* AlInN₂ in Pna2₁: HSE06@PBE computed band gap 2.6 eV [experiment: Al0.5In0.5N (alloy, wurtzite, P63mc): optical gap = 2.56 eV (film, sputtered on sapphire, degenerate n-type 10^20-10^21 cm-3, Burstein-Moss shifted)]